Calculations on Pt4AgCu5 [P4/mmm] with PET-MAD-S 1.6 (machine-learned potential) yield a volume of 13.7 Å^3/atom. Calculations on Rb2MgI4 [I4/mmm] with DFT-PBEsol yield a volume of 42.5 Å^3/atom.